Simulation summary

crystal & space group & functional & remark & result & measured \\
\hline
monoclinic Rb$_{3}$La$_{2}$SmTe$_{6}$ & C2/m, #12 & r2SCAN+rVV10 shifted to the HSE06 gap & 4f levels left out & calculated onset above band gap 0.60 eV; onset of direct absorption at 10 per μm 2.85 eV; direct absorption at 589 nm 0.00 per μm; efficiency of an ideal solar cell 0.5 μm thick by direct absorption 6.3 % & - \\
monoclinic Y$_{2}$CoNi & P2$_{1}$/m, #11 & DFT-r2SCAN & - & volume 20 Å³ per atom & - \\
Mn6AlGe & Pm-3 & DFT-r2SCAN & - & states at the Fermi level per eV per atom of its element (Mn 3d) 0.55; states at the Fermi level per eV per atom of its element (Al 3p) 0.21; states at the Fermi level per eV per atom of its element (Ge 4s) 0.012; states at the Fermi level per eV per atom of its element (Ge 4p) 0.23 & - \\
orthorhombic PbGa$_{2}$O$_{4}$ & Ama2, #40 & DFT-r2SCAN & - & distance to the next valence band 0.24 eV & - \\
orthorhombic Ca$_{2}$PdN & Cmcm, #63 & DFT-r2SCAN & - & interband ε2 (0.5 eV) 0.66; interband ε2 (0.75 eV) 4.2; interband ε2 (1 eV) 11; interband ε2 (1.25 eV) 9.0; interband ε2 (1.5 eV) 8.5; interband ε2 (2 eV) 11 & - \\
triclinic Zn$_{2}$InF$_{8}$ & P$\bar{1}$, #2 & DFT-HSE06 & - & calculated least direct gap 0.73 eV & - \\
L12 yttrium trialuminide & Pm$\bar{3}$m, #221 & DFT-r2SCAN & - & mean Bader charge (Y) 1.26 e; mean Bader charge (Al) -0.42 e & - \\
orthorhombic La$_{2}$YPd$_{2}$AgIn$_{3}$ & Amm2, #38 & DFT-r2SCAN & - & elastic constant (C44) 30.0 GPa; elastic constant (C55) 37.9 GPa; elastic constant (C66) 46.9 GPa & - \\
Ga2Te3 & P21/c & r2SCAN+rVV10 & - & electron mass within layers 1.1 m_e; electron density of states mass 2.1 m_e; effective density of conduction states at 300 K 7.4e+19 per cm³; distance to the next conduction band 0.00 eV; hole mass 0.70 m_e; hole mass within layers 0.50 m_e & Ga2Te3 (α, cubic, F-43m): hole mass = 0.23 m_e \\
Ba2PdPtBi4 & Amm2 & r2SCAN+rVV10 & - & electrons per atom (filled shells, Ba 5p) 6.0; band centre from the Fermi level (filled shells, Ba 5p) -14.10 eV; electrons per atom (filled shells, Pd 4d) 9.4; band centre from the Fermi level (filled shells, Pd 4d) -3.20 eV; electrons per atom (filled shells, Pt 5d) 9.2; band centre from the Fermi level (filled shells, Pt 5d) -3.30 eV & - \\
Cs3Na2CuAs2 & P63/mmc & r2SCAN+rVV10 & - & energy above hull 41 meV/atom; cohesive energy 2.30 eV/atom; density 4.02 g/cm³ & - \\
monoclinic Sc$_{6}$As$_{2}$P$_{3}$Se & C2/m, #12 & DFT-r2SCAN & - & unscreened plasma energy of free electrons 3.41 eV; least unscreened plasma energy over polarisations 3.31 eV; lowest plasmon 17.82 eV; sunlight absorbed by an opaque piece 61 %; daylight through a 10 nm film 35 %; width of hyperbolic range 0.00 eV & - \\
Mg3Pd2Zn & P4/mmm & DFT-r2SCAN & - & unscreened plasma energy of free electrons 7.00 eV; least unscreened plasma energy over polarisations 6.64 eV; lowest plasmon 8.48 eV; plasmonic quality −ε1/ε2 at 633 nm 1.1; sunlight absorbed by an opaque piece 21 %; daylight through a 10 nm film 26 % & - \\
monoclinic Mg$_{2}$Mn$_{3}$O$_{8}$ & C2/m, #12 & r2SCAN+U & - & mean Bader basin volume (Mg) 5.1 Å³; mean Bader basin volume (Mn) 6.5 Å³; mean Bader basin volume (O) 12.7 Å³ & - \\
BaVS3 & Pnma & DFT-r2SCAN & - & other spins edge below the valence band top 0.53 eV; other spins edge above the conduction band bottom 0.34 eV & - \\
tetragonal CaRhPdAs$_{2}$ & I$\bar{4}$m2, #119 & DFT-r2SCAN & - & mean Bader charge (Ca) 1.44 e; mean Bader charge (Rh) -0.41 e; mean Bader charge (Pd) -0.34 e; mean Bader charge (As) -0.35 e & - \\
Fr2AgAlCl6 & Fm-3m & r2SCAN+rVV10 & - & distance to the next valence band 0.00 eV & - \\
Fr5TlCl6 & C2/m & r2SCAN+rVV10 & - & field gradient Vzz (Tl) 1.11 ×10²¹ V/m²; field gradient's asymmetry (Tl) 0.18 & - \\
rhombohedral HgZnSeS & R3m, #160 & r2SCAN+rVV10 & - & bulk over shear modulus 3.28; longitudinal sound speed 3.72 km/s; transverse sound speed 1.73 km/s; mean sound speed 1.95 km/s; Debye temperature 202 K; minimum lattice thermal conductivity 0.48 W/(m K) & - \\
monoclinic Sr$_{6}$P$_{2}$NBr$_{3}$ & C2/m, #12 & r2SCAN+rVV10 & - & nearest neighbours (Sr–N) 2.68 Å; nearest neighbours (Sr–P) 2.96 Å; nearest neighbours (Sr–Br) 3.23 Å & - \\
Fe2RhCu & Cmmm & DFT-r2SCAN & - & permittivity at 633 nm (ε1) -5.1; permittivity at 633 nm (ε2) 26 & - \\
tetragonal KInCl$_{2}$ & P4/mmm, #123 & r2SCAN+rVV10 shifted to the HSE06 gap & - & refractive index at 589 nm (across c) 2.22; refractive index at 589 nm (along c) 2.15 & - \\
tetragonal Sr$_{3}$CaFe$_{4}$O$_{12}$ & P4/mmm, #123 & DFT-HSE06 & - & calculated band gap 0.0 eV & - \\
monoclinic Cr$_{2}$P$_{3}$TeO$_{12}$ & Cc, #9 & r2SCAN+U & - & magnetisation 0.051 T & - \\